Calculated properties

When a (10-10)-oriented surface of TiFeP (titanium iron phosphide) (#189) (t_film = 20.4 Å) is calculated with r²SCAN (remark: doubtful), the electronic density of states near the Fermi level (within about 0.2 eV) is 0.545 states/eV per atom, the spin polarization P close to the Fermi level is -12.42 % and the maximum site-projected spin moment is 2.748 μ_B. We ran r²SCAN on a (001)-oriented surface of Pd8Ga2Ge (palladium gallium germanide) (#71) (t_film = 11.4 Å) and found that its electronic density of states near the Fermi level (within about 0.2 eV) is 0.400 states/eV per atom. We ran WC on Co2AlSi (Fm-3m) and found that its electronic density of states near the Fermi level (within about 0.2 eV) is 0.361 states/eV per atom, its mean Fermi velocity ⟨v_F⟩ is 4.943 10⁵ m/s, its spin polarization P close to the Fermi level is 37.04 % and its maximum site-projected spin moment is 0.585 μ_B. When a (100)-oriented surface of V2O3 (vanadium oxide) (#12) (t_film = 19.9 Å) is calculated with r²SCAN, the electronic density of states near the Fermi level (within about 0.2 eV) is 0.576 states/eV per atom. We ran GGA-PBEsol on V2MnRu3 (P4/mmm) (remark: not the ground state) and found that its electronic density of states near the Fermi level (within about 0.2 eV) is 0.802 states/eV per atom, its spin polarization P close to the Fermi level is 22.23 % and its maximum site-projected spin moment is 3.410 μ_B. When the (010) surface of Mg2ZnSi (Amm2) (5.8 Å film) is calculated with HSE, the electronic density of states near the Fermi level (within about 0.2 eV) is 0.326 states/eV per atom. When intermetallic SrRuSn3(100) (#107) (t_film = 7.2 Å) is calculated with HSE, the electronic density of states near the Fermi level (within about 0.2 eV) is 0.560 states/eV per atom. We ran optB88-vdW on the (100) surface of CoPdP (P4/nmm) (8.9 Å film) and found that its electronic density of states near the Fermi level (within about 0.2 eV) is 0.547 states/eV per atom. When Sc2SbTe (#123) is calculated with LDA, the electronic density of states near the Fermi level (within about 0.2 eV) is 0.518 states/eV per atom and the mean Fermi velocity ⟨v_F⟩ is 5.176 10⁵ m/s. We ran GGA-PBEsol on intermetallic AgCuSn (#216) and found that its electronic density of states near the Fermi level (within about 0.2 eV) is 0.353 states/eV per atom, its mean Fermi velocity ⟨v_F⟩ is 11.73 10⁵ m/s, its Hill shear modulus is 23.56 GPa, its Hill Young's modulus E_H is 65.21 GPa, its single-crystal elastic constant C11 is 122.5 GPa and its single-crystal elastic constant C12 is 78.85 GPa. When a (010)-oriented surface of Ti4CuSi4 (titanium copper silicide) (#12) (t_film = 5.4 Å) is calculated with HSE, the electronic density of states near the Fermi level (within about 0.2 eV) is 0.585 states/eV per atom. We ran r²SCAN on a (11-20)-oriented surface of TbAl2Ge2 (terbium aluminum germanide) (#164) (t_film = 4.2 Å) and found that its electronic density of states near the Fermi level (within about 0.2 eV) is 0.708 states/eV per atom, its spin polarization P close to the Fermi level is -46.96 % and its maximum site-projected spin moment is 5.912 μ_B. We ran r2SCAN+D3(BJ)-ATM on the (100) surface of YIrPtSi2 (P4/nmm) (8.2 Å film) and found that its electronic density of states near the Fermi level (within about 0.2 eV) is 0.497 states/eV per atom. When ZrNiGeAs(100) (#129) (t_film = 7.4 Å) is calculated with r²SCAN, the electronic density of states near the Fermi level (within about 0.2 eV) is 0.759 states/eV per atom. We ran GGA-PBEsol on the (11-20) surface of RuCo5Ni (R3m) (5.0 Å film) and found that its electronic density of states near the Fermi level (within about 0.2 eV) is 1.288 states/eV per atom, its spin polarization P close to the Fermi level is -45.09 % and its maximum site-projected spin moment is 1.895 μ_B. When intermetallic LaIrAl(010) (#62) (t_film = 8.5 Å) is calculated with optB88-vdW, the electronic density of states near the Fermi level (within about 0.2 eV) is 0.610 states/eV per atom. When intermetallic Ag5Al3(100) (#12) (t_film = 4.6 Å) is calculated with r2SCAN+SOC, the electronic density of states near the Fermi level (within about 0.2 eV) is 0.364 states/eV per atom. When the (110) surface of MgPt2Al (P4/mmm) (8.2 Å film) is calculated with HSE12s+SOC, the electronic density of states near the Fermi level (within about 0.2 eV) is 0.344 states/eV per atom. When La2Mg2Sb2N (#139) is calculated with r2SCAN+SOC, the electronic density of states near the Fermi level (within about 0.2 eV) is 0.330 states/eV per atom. When intermetallic Sc4ZrRu5(110) (#123) (t_film = 6.8 Å) is calculated with GGA-PBEsol, the electronic density of states near the Fermi level (within about 0.2 eV) is 1.157 states/eV per atom. We ran GGA-PBEsol on NiTe (nickel telluride) (#87) and found that its electronic density of states near the Fermi level (within about 0.2 eV) is 0.693 states/eV per atom. We ran MS0 on a (001)-oriented surface of MgRuO4 (magnesium ruthenium oxide) (#14) (t_film = 7.5 Å) and found that its electronic density of states near the Fermi level (within about 0.2 eV) is 0.692 states/eV per atom. We ran GGA-PBEsol on Hf3ZrC2Sn2(11-20) (#156) (t_film = 8.3 Å) and found that its electronic density of states near the Fermi level (within about 0.2 eV) is 0.504 states/eV per atom. We ran r2SCAN+D3(BJ) on a free-standing 2D crystal of PtVS2Se2 (#12) (2L) and found that its electronic density of states near the Fermi level (within about 0.2 eV) is 0.282 states/eV per atom, its spin polarization P close to the Fermi level is 51.13 % and its maximum site-projected spin moment is 1.229 μ_B. We ran AM05 on a (001)-oriented surface of Sc2InN (scandium indium nitride) (#63) (t_film = 9.0 Å) and found that its electronic density of states near the Fermi level (within about 0.2 eV) is 0.562 states/eV per atom. When Ti8C3N2(110) (#12) (t_film = 10.2 Å) is calculated with GAM, the electronic density of states near the Fermi level (within about 0.2 eV) is 0.830 states/eV per atom. When the (10-10) surface of Rh2Au3Zn4 (P-3m1) (11.1 Å film) is calculated with GGA-PBEsol, the electronic density of states near the Fermi level (within about 0.2 eV) is 0.394 states/eV per atom. When Mo2P3As (#8) is calculated with BEEF-vdW, the electronic density of states near the Fermi level (within about 0.2 eV) is 0.172 states/eV per atom. When intermetallic Pt4Sn(110) (#87) (t_film = 8.9 Å) is calculated with HSE, the electronic density of states near the Fermi level (within about 0.2 eV) is 0.501 states/eV per atom. We ran GGA-PBEsol on intermetallic CaPdAuGa2(100) (#129) (t_film = 6.3 Å) (remark: doubtful) and found that its electronic density of states near the Fermi level (within about 0.2 eV) is 0.527 states/eV per atom. We ran r²SCAN on intermetallic V5Ir4Pt (#123) and found that its electronic density of states near the Fermi level (within about 0.2 eV) is 0.986 states/eV per atom. When a (100) thin film of intermetallic ScHf2Zn9 (film thickness ~8 Å, plane indexed on the ordered lattice, Ag replacing the outermost Zn atoms) is calculated with HSE, the electronic density of states near the Fermi level (within about 0.2 eV) is 0.532 states/eV per atom.